Calculated properties

triclinic PbVF6 (space group P-1, no. 2); r²SCAN+U; size of the spin moment per vanadium atom with spin-orbit interaction included: 0.78 Bohr magnetons; total spin magnetic moment with spin-orbit coupling: 1.00 μB per formula unit
orthorhombic Fe11Si (space group Cmmm, no. 65); r2SCAN; crystallographic density Dx: 7.68 g/cc
cubic Ra2FePuO6 (space group Fm-3m, no. 225); r²SCAN+U; size of the spin moment per iron atom with spin-orbit interaction included: 3.99 Bohr magnetons; size of the spin moment per plutonium atom with spin-orbit interaction included: 2.82 Bohr magnetons; total spin magnetic moment with spin-orbit coupling: 7.84 μB per formula unit
hexagonal ScAlSi (space group P-62m, no. 189); r2SCAN; plasma frequency: 2.56 eV; root mean square (RMS) electron velocity on the Fermi surface: 3.35 ×10⁵ m/s; interconnect figure of merit ρλ: 26.7 ×10⁻¹⁶ Ω m²; smallest intraband plasma frequency: 2.37 eV; maximum plasma frequency: 2.91 eV; ρλ product along the best axis: 22.1 ×10⁻¹⁶ Ω m²
ferroelectric LiNbO3; r2SCAN; formation energy: -2.8 eV/atom [experiment: formation enthalpy -1365.2 kJ/mol (hexagonal, 298 K)]
triclinic C22H34Co2N2O20 (space group P-1, no. 2); r²SCAN+rVV10; elastic tensor component C45: 0.5 GPa; elastic tensor component C46: 1.3 GPa; elastic tensor component C56: 1.1 GPa
orthorhombic Sc4CO (space group Imma, no. 74); r2SCAN; mean atomic volume: 16 Å^3/atom
tetragonal Cr2Pt9Ga (space group P4/mmm, no. 123); r2SCAN; mean atomic volume: 15 Å^3/atom